Computed values

formula & symmetry & case & theory & volume [Å3/atom] \\
\hline
ordered In$_{0.6}$Ga$_{0.4}$Bi & P4/mmm, no. 123 & - & r²SCAN & 28.0 \\
SiBiS & C2/m, no. 12 & - & rev-vdW-DF2 & 26.4 \\
Co$_{5}$Mn$_{3}$ & Pmm2, no. 25 & +4.5% biaxial strain in the (001) plane & PET-OMat-S (machine-learned potential) & 11.2 \\
IrRb$_{4}$O$_{4}$ & C2/m, no. 12 & - & GGA-PBEsol & 21.1 \\
C$_{6}$H$_{12}$S$_{2}$ & P$\bar{1}$, no. 2 & at 1 GPa & r2SCAN+D3(BJ) & 9.1 \\
C$_{38}$H$_{52}$N$_{2}$O$_{2}$ & P$\bar{1}$, no. 2 & - & HSE06+D3 & 8.5 \\
ordered Sc$_{2}$Se$_{0.5}$Te$_{2.5}$ & Imm2, no. 44 & - & GGA-PBEsol & 26.5 \\
Ni$_{3}$Co$_{3}$Mo$_{4}$ & P3m1, no. 156 & - & GGA-PBEsol & 12.6 \\
ordered AlP$_{0.5}$As$_{0.5}$ & R3m, no. 160 & -0.8% biaxial strain in the (10-10) plane & PET-OMAD-S (machine-learned potential) & 21.4 \\
AlGa$_{3}$BAs$_{5}$ & R3m, no. 160 & - & GFN1-xTB (tight binding) & 21.3 \\
Y2Ge3Si2 & C2/m & - & GGA-PBEsol & 19.3 \\
C2H12Al2N2 & P21/c & - & PET-MAD-S 1.6+D3(BJ) (machine-learned potential) & 9.8 \\
Mo$_{3}$S$_{4}$Te$_{2}$ & P3m1, no. 156 & - & r2SCAN+D3(BJ) & 20.7 \\
ordered Ga$_{0.625}$Al$_{0.375}$Te$_{0.125}$Se$_{0.875}$ & P3m1, no. 156 & -1.5% biaxial strain in the (0001) plane & HSE06+D3 & 25.3 \\
Sn$_{8}$AuCu & C222, no. 21 & -0.8% biaxial strain in the (010) plane & GGA-PBEsol & 23.9 \\
NiLaSb & P6$_{3}$/mmc, no. 194 & +1.2% biaxial strain in the (10-10) plane & r²SCAN & 24.1 \\